Computed values

layered hexagonal phase of Al0.75Sc0.25N with a boron cation fraction of 12.5%, constrained to stay flat, stress-free, Al30Sc12B6N48 SQS supercell, one configuration / r2SCAN+rVV10 (remark: not checked against measurements) / unit-cell edge length a 3.299 Å / unit-cell dimension along the c axis 4.417 Å
180° DW on (10-10) in wurtzite-type Al0.833Mg0.083Hf0.083N, IDB* zigzag inversion boundary, a single random decoration of 216 lattice sites / r2SCAN+rVV10 / a (single domain) 3.170 Å / single-domain lattice constant c 5.002 Å